Cu2CdGeTe2S2 in C2 | DFT (r2SCAN) | effective mass of electrons 0.11 m_e
HgAsP in P3m1 | r2SCAN+rVV10 | effective mass of electrons 0.17 m_e